Within r²SCAN+SOC, Sr₂La₂NaLiS₂Se₄ (Amm2) (remark: doubtful: it includes the strain energy of another functional's geometry) is found to have an excess enthalpy over a mechanical mixture of Cmcm SrLaNaSSe₂ and Cmcm SrLaLiSSe₂ of 1.132 meV per atom.